CsHgPuSe3 in Cmcm; r2SCAN+rVV10; formation energy from the elements: -1.34 eV per atom
Sr2AuIn2 in C2/m; r²SCAN; absorption cross section per unit volume of a small sphere in water from 400 to 700 nm: 24 μm²/μm³; absorption cross section per unit volume of a small sphere in water from 700 to 1350 nm: 7.6 μm²/μm³